We ran r2SCAN on Sn3ZnPt4Sr2 [P-4m2] and found that its ε2^inter(0.5 eV) is 83, its ε2^inter(0.75 eV) is 50, its ε2^inter(1 eV) is 32, its ε2^inter(1.25 eV) is 19, its ε2^inter(1.5 eV) is 16 and its ε2^inter(2 eV) is 12.

When Al2InAuBa [I4mm] is calculated with r2SCAN, the ε2^inter(0.5 eV) is 28, the ε2^inter(0.75 eV) is 22, the ε2^inter(1 eV) is 23, the ε2^inter(1.25 eV) is 29, the ε2^inter(1.5 eV) is 21 and the ε2^inter(2 eV) is 21.

We ran r2SCAN on Ga9Ru2Y3 [Immm] and found that its ε2^inter(3 eV) is 18 and its ε2^inter(5 eV) is 12.

We ran r2SCAN on Rh2CaSrN2 [P-4m2] and found that its ε2^inter(0.5 eV) is 37, its ε2^inter(0.75 eV) is 25, its ε2^inter(1 eV) is 13, its ε2^inter(1.25 eV) is 9.0, its ε2^inter(1.5 eV) is 6.9 and its ε2^inter(2 eV) is 4.3.

When GaSr [Cmcm] is calculated with r2SCAN, the ε2^inter(0.5 eV) is 24, the ε2^inter(0.75 eV) is 17, the ε2^inter(1 eV) is 14, the ε2^inter(1.25 eV) is 18, the ε2^inter(1.5 eV) is 18 and the ε2^inter(2 eV) is 11.

We ran r2SCAN on ScMg2Au3 [P-3m1] and found that its ε2^inter(0.5 eV) is 158, its ε2^inter(0.75 eV) is 61, its ε2^inter(1 eV) is 29, its ε2^inter(1.25 eV) is 18, its ε2^inter(1.5 eV) is 11 and its ε2^inter(2 eV) is 8.9.

When Pd5MgLa2 [I4mm] is calculated with r2SCAN, the ε2^inter(3 eV) is 12 and the ε2^inter(5 eV) is 9.6.

When CuNi [P6_3/mmc] is calculated with r2SCAN, the ε2^inter(0.5 eV) is 79, the ε2^inter(0.75 eV) is 48, the ε2^inter(1 eV) is 35, the ε2^inter(1.25 eV) is 31, the ε2^inter(1.5 eV) is 27 and the ε2^inter(2 eV) is 20.

When MgZr3Ru2 [P4/mmm] is calculated with r2SCAN, the ε2^inter(0.5 eV) is 46, the ε2^inter(0.75 eV) is 35, the ε2^inter(1 eV) is 38, the ε2^inter(1.25 eV) is 39, the ε2^inter(1.5 eV) is 42 and the ε2^inter(2 eV) is 25.

We ran r2SCAN on SnAlAu4Cu2 [R-3m] and found that its ε2^inter(0.5 eV) is 64, its ε2^inter(0.75 eV) is 40, its ε2^inter(1 eV) is 29, its ε2^inter(1.25 eV) is 26, its ε2^inter(1.5 eV) is 24 and its ε2^inter(2 eV) is 17.

We ran r2SCAN on ZnHf2Sb [P2_1/m] and found that its ε2^inter(0.5 eV) is 30, its ε2^inter(0.75 eV) is 24, its ε2^inter(1 eV) is 20, its ε2^inter(1.25 eV) is 20, its ε2^inter(1.5 eV) is 19 and its ε2^inter(2 eV) is 15.

We ran r2SCAN on La3Ni2Cu3 [Cmcm] and found that its ε2^inter(0.5 eV) is 82, its ε2^inter(0.75 eV) is 50, its ε2^inter(1 eV) is 41, its ε2^inter(1.25 eV) is 32, its ε2^inter(1.5 eV) is 25 and its ε2^inter(2 eV) is 18.

We ran r2SCAN on Mg5Ag [R32] and found that its ε2^inter(0.5 eV) is 49, its ε2^inter(0.75 eV) is 21, its ε2^inter(1 eV) is 36, its ε2^inter(1.25 eV) is 98, its ε2^inter(1.5 eV) is 58 and its ε2^inter(2 eV) is 15.

We ran r2SCAN on Fe5Si [P4/mmm] and found that its ε2^inter(3 eV) is 15 and its ε2^inter(5 eV) is 6.4.

We ran r2SCAN on RbYbF3 [Pm-3m] and found that its ε2^inter(3 eV) is 1.4 and its ε2^inter(5 eV) is 0.06.

When Zn2Rh6B [Fm-3m] is calculated with r2SCAN, the ε2^inter(3 eV) is 12 and the ε2^inter(5 eV) is 4.1.

When Zn3Cu12Ge [P4/mmm] is calculated with r2SCAN, the ε2^inter(0.5 eV) is 88, the ε2^inter(0.75 eV) is 33, the ε2^inter(1 eV) is 15, the ε2^inter(1.25 eV) is 12, the ε2^inter(1.5 eV) is 8.2 and the ε2^inter(2 eV) is 5.3.

We ran r2SCAN on ScZrPt2Sn2 [R3m] and found that its ε2^inter(3 eV) is 21 and its ε2^inter(5 eV) is 7.6.

We ran r2SCAN on SnIn2PdIr2Y3 [Amm2] and found that its ε2^inter(0.5 eV) is 42, its ε2^inter(0.75 eV) is 29, its ε2^inter(1 eV) is 32, its ε2^inter(1.25 eV) is 23, its ε2^inter(1.5 eV) is 22 and its ε2^inter(2 eV) is 15.

We ran r2SCAN on Al5Pd6Hf [Immm] and found that its ε2^inter(0.5 eV) is 84, its ε2^inter(0.75 eV) is 45, its ε2^inter(1 eV) is 32, its ε2^inter(1.25 eV) is 19, its ε2^inter(1.5 eV) is 17 and its ε2^inter(2 eV) is 14.

We ran r2SCAN on Re5Nd12C15 [P-62m] and found that its ε2^inter(3 eV) is 15 and its ε2^inter(5 eV) is 8.6.

When Hf2GeP [P63/mmc] is calculated with r2SCAN, the ε2^inter(3 eV) is 18 and the ε2^inter(5 eV) is 9.7.

When Ga2Y4Ge5 [P2/m] is calculated with r2SCAN, the ε2^inter(3 eV) is 16 and the ε2^inter(5 eV) is 8.4.

We ran r2SCAN+rVV10 on NbTe3 [Cmcm] and found that its ε2^inter(3 eV) is 15 and its ε2^inter(5 eV) is 9.3.